DFT results

We ran r2SCAN on an O atom (neighbours Zn at 2.04 Å (which has 4 O), Zn at 2.07 Å (5 O), In at 2.13 Å (5 O), In at 2.13 Å (6 O); 2.55 Å from the defect) at interstitial H (charge 0; as H on metal; nearest metals Zn at 1.7 Å, In at 2.4 Å, Ga at 2.5 Å, Ga at 2.6 Å and In at 3.0 Å) in InGaZnO₄ (amorphous, quench rate = 3 K/ps) (remark: a learned potential made the glass; this form is never the stable one in HSE06) and found that its net s spin on the atom (in its PAW sphere) is 0.002 electrons and its net p spin on the atom (in its PAW sphere) is 0.047 electrons.

When an In atom (neighbours O at 2.12, 2.16, 2.20 and 2.27 Å; nearest metal Ga at 3.18 Å; 2.02 Å from the defect) with the most spin in its sphere at an O vacancy (charge +1; the missing O was bonded to 2 In and 1 Ga; nearest metals In at 2.0 Å, In at 2.1 Å, Ga at 2.8 Å, Zn at 3.7 Å and Ga at 3.8 Å) in amorphous InGaZnO_x (In/Ga/Zn molar ratio 2/1/1) is calculated with HSE06 on r2SCAN geometries (remark: a learned potential made the glass; this form is never the stable one in HSE06), the net s spin on the atom (in its PAW sphere) is 0.152 electrons, the net p spin on the atom (in its PAW sphere) is 0.088 electrons and the net d spin on the atom (in its PAW sphere) is 0.003 electrons.

When an In atom (neighbours O at 2.12, 2.16, 2.19, 2.19, 2.32 and 2.37 Å; nearest metal Zn at 2.97 Å; 5.64 Å from the defect) at an O vacancy (charge +1; the missing O was bonded to 1 In, 1 Ga and 2 Zn; nearest metals Ga at 1.9 Å, Zn at 2.0 Å, Zn at 2.4 Å, In at 2.6 Å and In at 3.4 Å) in amorphous InGaZnO_x (In/Ga/Zn molar ratio 3/1/2) is calculated with HSE06 on r2SCAN geometries (remark: a learned potential made the glass; this form is never the stable one in HSE06), the net s spin on the atom (in its PAW sphere) is 0.002 electrons, the net p spin on the atom (in its PAW sphere) is 0.001 electrons and the net d spin on the atom (in its PAW sphere) is 0.001 electrons.

When an O atom (neighbours Ga at 1.87 Å (which has 4 O), Ga at 1.87 Å (4 O), Ga at 2.00 Å (4 O); 4.96 Å from the defect) at an O vacancy holding one H (charge 0; as H on metal; the missing O was bonded to 1 In, 2 Ga and 1 Zn; nearest metals Ga at 1.8 Å, Zn at 2.1 Å, In at 2.3 Å, Ga at 2.5 Å and Ga at 3.5 Å) in amorphous InGaZnO_x (In/Ga/Zn molar ratio 1/4/1) is calculated with LAK on r2SCAN geometries (remark: a learned potential made the glass; it may ionize in a larger cell; this form is never the stable one in HSE06), the net s spin on the atom (in its PAW sphere) is 0.014 electrons and the net p spin on the atom (in its PAW sphere) is 0.037 electrons.